When MgCoGa (I4mm) is calculated with DFT-r2SCAN, the aggregate compressional wave velocity VP is 5.285 km s⁻¹, the speed of sound (shear waves, polycrystal) is 3.189 km s⁻¹ and the Debye temperature from elastic wave velocities is 432.6 K.
When AlInBP3 (Pmn2_1) is calculated with DFT-PBEsol, the aggregate compressional wave velocity VP is 6.616 km s⁻¹, the speed of sound (shear waves, polycrystal) is 3.778 km s⁻¹ and the Debye temperature from elastic wave velocities is 473.3 K.
We ran DFT-PBEsol on NbTaIn2O8 (P2) and found that its aggregate compressional wave velocity VP is 6.075 km s⁻¹, its speed of sound (shear waves, polycrystal) is 3.056 km s⁻¹ and its Debye temperature from elastic wave velocities is 445.0 K.
When PtMoVTi (F-43m) is calculated with MACE-MPA-0 (machine-learned potential), the aggregate compressional wave velocity VP is 5.520 km s⁻¹, the speed of sound (shear waves, polycrystal) is 2.664 km s⁻¹ and the Debye temperature from elastic wave velocities is 362.1 K.